Calculated properties

With r2SCAN, we obtain for Hf5FeS6 (space group P-31m) (remark: not the ground state) a net moment of 0.3 μB/atom. Calculations on TiGe3O8 (space group C222) with optB88-vdW yield an energy of mixing from TiO2 and GeO2 in the I41/amd structure of 10.55 meV/atom. Calculations on monoclinic GaAl3N3P (space group Cm) (-3% isotropic strain within the (010) plane) with HSE06 yield a computed band gap of 1.4 eV. Calculations on orthorhombic hafnium tantalum silicide HfTaSi (space group Ima2) with r2SCAN yield a volume of 17 Å³/atom.